With ωB97X-D3(BJ), we obtain for gaseous TeF2 (name: tellurium difluoride) a distance between the central Te atom and a coordinating F atom of 1.891 angstrom and a θ(F–Te–F) of 95 degrees. Calculations on gaseous TeF2⁻ (doublet, anion of: tellurium difluoride) with ωB97X-D3(BJ) yield a distance between the central Te atom and a coordinating F atom of 2.091 angstrom and a θ(F–Te–F) of 180 degrees. Calculations on gaseous TeF6 (name: tellurium hexafluoride) with ωB97X-D3(BJ) yield a distance between the central Te atom and a coordinating F atom of 1.831 angstrom, a smallest ∠(F–Te–F) of 90 degrees and a largest F–Te–F bond angle of 180 degrees.